Computed values

Task: estimate the r2SCAN+rVV10 result for a hexagonal wurtzite ZnO(0001) slab between the N-terminated (111) surfaces of two VN electrodes shorted together (MFM stack with abrupt interfaces, single-domain FE of 8 cation layers, rock-salt-phase VN strained to the FE lattice) (remark: not checked against measurements; an electrode reconstructed).
Answer: out-of-plane strain in the film's middle (relative to the bulk at the same in-plane lattice) -0.3 %

Q: What does r2SCAN on HSE06 geometries give for a pair made of N replacing O and N replacing O (N_{O}–N_{O}) in HfZrO₄ in Pc (polar orthorhombic phase, Hf and Zr in alternate (001) planes, charge +1, spin 1/2, on the O site with 1 Hf and 2 Zr at a mean 2.11 Å and the O site with 1 Hf and 2 Zr at a mean 2.11 Å, about C1 symmetry, nucleus: O with 2 Zr at 2.11 to 2.34 Å and 2 Hf at 2.14 to 2.16 Å, 2.53 Å from the atom with the most spin) (remark: in a test radical the isotropic part was over 25% off the all-electron value)?
A: The isotropic ¹⁷O hyperfine coupling a is -5.22 MHz and the axial ¹⁷O hyperfine coupling b (A∥ = a + 2b) is -1.76 MHz.

Task: estimate the HSE06 on r2SCAN geometries result for an O atom (bonded to 4 In; 3.81 Å from the defect) at interstitial H (charge -1; as a hydroxyl; nearest metals Ga at 2.3 Å, In at 2.5 Å, In at 2.5 Å, In at 2.8 Å and Ga at 3.1 Å) in amorphous In-Ga oxide (In:Ga = 1:2) (remark: such values missed their lab check; a learned potential made the glass; metals trap two of the electrons, and in HSE06 such forms are almost never as stable as charge +1; includes a lasting rearrangement of the glass).
Answer: quadrupole coupling C_Q of ¹⁷O -2.95 MHz

Task: estimate the r2SCAN with half a core hole result for an O atom (neighbours Ga at 1.77 Å (which has 4 O), Ga at 1.79 Å (5 O)) in amorphous oxide of Ga and Zn in the atomic ratio 5:1 (quenched structure 1, no defects, broadening of 1 eV, energy axis shifted so the ZnO peak matches experiment) (remark: such values missed their lab check; a learned potential made the glass).
Answer: onset of the O K-edge absorption (where the cross-section reaches 0.25 Mb) 531.88 eV, centroid of the O K-edge absorption (over 528 to 548 eV) 538.97 eV, peak energy of the O K-edge absorption (1st of 2 peaks) 534.0 eV and peak energy of the O K-edge absorption (2nd of 2 peaks) 537.4 eV